At the HSE06+SOC level, holes in UNa2F8 (I4/mmm) (remark: The holes are so heavy that they may hop rather than move in bands, which the calculation assumes) shows a S (900 K, doping 1e+18 cm⁻³) of 848 μV K⁻¹, a S (900 K, doping 1e+19 cm⁻³) of 650 μV K⁻¹, a S (900 K, doping 1e+20 cm⁻³) of 452 μV K⁻¹ and a S (900 K, doping 1e+21 cm⁻³) of 257 μV K⁻¹.